* Zr2CN in P4/mmm, tetragonal, under uniaxial strain of +1.5% in the [001] direction: MACE-MPA-0 (machine-learned potential) strain energy E_s 4.019 meV atom⁻¹, uniaxial stress σ (positive in tension) 6.695 GPa